Co3 Li2 Na4 O6 [C2/c] was studied in DFT-r2SCAN, where its net magnetization equals 0.00 Bohr magnetons per atom.
Within PBE+U, Eu4 Sb2 Sn1 [I-42d] is found to have a net magnetization of 0.00 Bohr magnetons per atom.
Gd2Cu2Pb [P4/mbm] was studied in PBE+U, where its net magnetization equals 0.00 Bohr magnetons per atom.
Within PBE+U, Cs1 La1 Mn1 O4 [P4/nmm] is found to have a net magnetization of 0.43 Bohr magnetons per atom.